Formula; Symmetry; Functional; Calculated band gap [eV]
RbTaSI4; C2; HSE06+D3; 2.31
ZrFe4Au; F-43m; DFT-PBEsol; 0.00